Formula, Space group, Theory, Remark, Result
Fe3PbSb2, P-6m2, MACE-MPA-0 (machine-learned potential), -, single-crystal elastic constant C44 25.66 GPa; ν (Hill average) 0.302; polycrystalline longitudinal sound velocity 3.575 km s⁻¹; polycrystalline shear wave velocity 1.904 km s⁻¹; θD from the mean sound velocity 236.4 K
In5P2AsSb2, R3m, MACE-MPA-0 (machine-learned potential), -, single-crystal elastic constant C44 16.20 GPa; ν (Hill average) 0.327; empirical-model Hv 2.919 GPa; polycrystalline longitudinal sound velocity 3.827 km s⁻¹; polycrystalline shear wave velocity 1.939 km s⁻¹; θD from the mean sound velocity 206.4 K
CoPdCu2N, P4/mmm, MACE-MPA-0 (machine-learned potential), -, single-crystal elastic constant C44 61.86 GPa; ν (Hill average) 0.331; polycrystalline longitudinal sound velocity 4.892 km s⁻¹; polycrystalline shear wave velocity 2.461 km s⁻¹; θD from the mean sound velocity 365.6 K
TaTi3CN3, P4mm, PET-OMat-S (machine-learned potential), -, single-crystal elastic constant C44 137.2 GPa; ν (Hill average) 0.251; polycrystalline longitudinal sound velocity 7.950 km s⁻¹; polycrystalline shear wave velocity 4.582 km s⁻¹; θD from the mean sound velocity 700.6 K
B4P2AsSb, R3m, PET-MAD-S 1.6 (machine-learned potential), -, single-crystal elastic constant C44 108.7 GPa; ν (Hill average) 0.167; empirical-model Hv 18.37 GPa; polycrystalline longitudinal sound velocity 8.167 km s⁻¹; polycrystalline shear wave velocity 5.162 km s⁻¹; θD from the mean sound velocity 706.2 K
IrMgTiZn, "F4̄3m, No. 216", hybrid DFT (HSE06), -, single-crystal elastic constant C44 77.74 GPa; ν (Hill average) 0.344; polycrystalline longitudinal sound velocity 4.887 km s⁻¹; polycrystalline shear wave velocity 2.384 km s⁻¹; θD from the mean sound velocity 322.7 K
Pt₂S₅SeTi, "P3m1, No. 156", rVV10, -, single-crystal elastic constant C44 18.69 GPa; ν (Hill average) 0.242
GePbSi₃, "R3m, No. 160", PET-MAD-S 1.6 (machine-learned potential), -, single-crystal elastic constant C44 30.97 GPa; ν (Hill average) 0.267; polycrystalline longitudinal sound velocity 4.735 km s⁻¹; polycrystalline shear wave velocity 2.671 km s⁻¹; θD from the mean sound velocity 304.5 K
AcInO₄Sr, "I4mm, No. 107", SevenNet-0+D3(BJ) (machine-learned potential), -, single-crystal elastic constant C44 49.00 GPa; ν (Hill average) 0.306; polycrystalline longitudinal sound velocity 5.166 km s⁻¹; polycrystalline shear wave velocity 2.734 km s⁻¹; θD from the mean sound velocity 363.5 K
CuIr₄, "I4/m, No. 87", PET-OMat-S (machine-learned potential), -, single-crystal elastic constant C44 161.6 GPa; ν (Hill average) 0.293; polycrystalline longitudinal sound velocity 4.865 km s⁻¹; polycrystalline shear wave velocity 2.634 km s⁻¹; θD from the mean sound velocity 362.6 K
CaAl2As2, R-3m, DFT-PBEsol, -, single-crystal elastic constant C44 37.65 GPa; ν (Hill average) 0.234; polycrystalline longitudinal sound velocity 5.701 km s⁻¹; polycrystalline shear wave velocity 3.359 km s⁻¹; θD from the mean sound velocity 390.2 K
Al₄As₄SeZn, "R3m, No. 160", PET-OMat-S (machine-learned potential), -, single-crystal elastic constant C44 33.26 GPa; ν (Hill average) 0.253; polycrystalline longitudinal sound velocity 5.409 km s⁻¹; polycrystalline shear wave velocity 3.111 km s⁻¹; θD from the mean sound velocity 358.7 K
Ca₄ClPTe₂, "I4/mmm, No. 139", PET-OMAD-S (machine-learned potential), -, single-crystal elastic constant C44 17.83 GPa; ν (Hill average) 0.236; polycrystalline longitudinal sound velocity 4.401 km s⁻¹; polycrystalline shear wave velocity 2.587 km s⁻¹; θD from the mean sound velocity 280.1 K
MgGeAs2, I-42d, DFT-PBEsol, -, single-crystal elastic constant C44 36.26 GPa; highest zone-center phonon frequency of the computed cell 288.5 1/cm; ν (Hill average) 0.310; polycrystalline longitudinal sound velocity 4.661 km s⁻¹; polycrystalline shear wave velocity 2.445 km s⁻¹; θD from the mean sound velocity 279.7 K
Hg₆MgSe₆Te, "R3m, No. 160", PET-OMat-S+D3(BJ) (machine-learned potential), -, single-crystal elastic constant C44 10.85 GPa; ν (Hill average) 0.374; polycrystalline longitudinal sound velocity 2.938 km s⁻¹; polycrystalline shear wave velocity 1.318 km s⁻¹; θD from the mean sound velocity 142.6 K
CaGeSe₄Tl₂, "I4̄2m, No. 121", BEEF-vdW, -, single-crystal elastic constant C44 0.21 GPa
Mg6Au2Pd, P-3m1, MACE-MPA-0 (machine-learned potential), -, single-crystal elastic constant C44 11.62 GPa; ν (Hill average) 0.361; polycrystalline longitudinal sound velocity 3.553 km s⁻¹; polycrystalline shear wave velocity 1.655 km s⁻¹; θD from the mean sound velocity 209.0 K
GeIr₂Ni₂Si, "P4mm, No. 99", PET-OMat-S (machine-learned potential), -, single-crystal elastic constant C44 70.02 GPa; ν (Hill average) 0.356; polycrystalline longitudinal sound velocity 4.896 km s⁻¹; polycrystalline shear wave velocity 2.312 km s⁻¹; θD from the mean sound velocity 328.9 K
CTAS (Al₃Ca₃O₁₄Si₂Ta), -, DFT-PBEsol, -, single-crystal elastic constant C44 44.91 GPa; highest zone-center phonon frequency of the computed cell 973.3 1/cm; ν (Hill average) 0.319; polycrystalline longitudinal sound velocity 6.465 km s⁻¹; polycrystalline shear wave velocity 3.331 km s⁻¹; θD from the mean sound velocity 487.8 K
TaIrGe, F-43m, DFT-PBEsol, -, single-crystal elastic constant C44 101.2 GPa; ν (Hill average) 0.332; polycrystalline longitudinal sound velocity 4.820 km s⁻¹; polycrystalline shear wave velocity 2.415 km s⁻¹; θD from the mean sound velocity 309.7 K
NbTa5C6, P-3m1, PET-OMat-S (machine-learned potential), -, single-crystal elastic constant C44 212.4 GPa; ν (Hill average) 0.265; polycrystalline longitudinal sound velocity 6.440 km s⁻¹; polycrystalline shear wave velocity 3.644 km s⁻¹; θD from the mean sound velocity 538.3 K
AsSYZn, "R3̄m, No. 166", rVV10, -, single-crystal elastic constant C44 23.01 GPa; ν (Hill average) 0.353
C₂Nb₄PSn, "P6̄m2, No. 187", PET-MAD-S 1.6 (machine-learned potential), -, single-crystal elastic constant C44 99.27 GPa; ν (Hill average) 0.276; polycrystalline longitudinal sound velocity 5.947 km s⁻¹; polycrystalline shear wave velocity 3.306 km s⁻¹; θD from the mean sound velocity 446.0 K
Br₆Fr₂KY, "Fm3̄m, No. 225", LDA+SOC, -, single-crystal elastic constant C44 2.93 GPa; ν (Hill average) 0.337
Ba₂CsI₆Tl, "R3, No. 146", PET-MAD-S 1.6 (machine-learned potential), -, single-crystal elastic constant C44 2.62 GPa; ν (Hill average) 0.400; polycrystalline longitudinal sound velocity 1.903 km s⁻¹; polycrystalline shear wave velocity 0.776 km s⁻¹; θD from the mean sound velocity 68.84 K
HfN₆VZr₄, "P3m1, No. 156", PET-OMat-S (machine-learned potential), not the ground state, single-crystal elastic constant C44 161.2 GPa; ν (Hill average) 0.271; polycrystalline longitudinal sound velocity 7.101 km s⁻¹; polycrystalline shear wave velocity 3.983 km s⁻¹; θD from the mean sound velocity 584.1 K
MoNb₂, "I4/mmm, No. 139", PET-OMAD-S (machine-learned potential), -, single-crystal elastic constant C44 41.53 GPa; ν (Hill average) 0.365; polycrystalline longitudinal sound velocity 5.189 km s⁻¹; polycrystalline shear wave velocity 2.396 km s⁻¹; θD from the mean sound velocity 314.1 K
F₆KLaSn, "P3, No. 143", PET-MAD-S 1.6 (machine-learned potential), -, single-crystal elastic constant C44 24.78 GPa; ν (Hill average) 0.320; polycrystalline longitudinal sound velocity 4.081 km s⁻¹; polycrystalline shear wave velocity 2.098 km s⁻¹; θD from the mean sound velocity 279.8 K
BaBiBrCd, "R3̄m, No. 166", PET-OMAD-S (machine-learned potential), -, single-crystal elastic constant C44 7.75 GPa; ν (Hill average) 0.343; polycrystalline longitudinal sound velocity 2.617 km s⁻¹; polycrystalline shear wave velocity 1.280 km s⁻¹; θD from the mean sound velocity 131.1 K
AgBiMg, "P4/nmm, No. 129", PET-MAD-S 1.6 (machine-learned potential), -, single-crystal elastic constant C44 7.32 GPa; ν (Hill average) 0.393; polycrystalline longitudinal sound velocity 2.872 km s⁻¹; polycrystalline shear wave velocity 1.208 km s⁻¹; θD from the mean sound velocity 141.8 K
Al₄AsP₃, "P4̄m2, No. 115", MACE-MPA-0 (machine-learned potential), -, single-crystal elastic constant C44 59.42 GPa; ν (Hill average) 0.303; empirical-model Hv 6.456 GPa; polycrystalline longitudinal sound velocity 7.500 km s⁻¹; polycrystalline shear wave velocity 3.988 km s⁻¹; θD from the mean sound velocity 478.6 K
BaCuSn, "P6₃/mmc, No. 194", MACE-MPA-0 (machine-learned potential), -, single-crystal elastic constant C44 19.00 GPa; ν (Hill average) 0.320; polycrystalline longitudinal sound velocity 3.041 km s⁻¹; polycrystalline shear wave velocity 1.566 km s⁻¹; θD from the mean sound velocity 167.2 K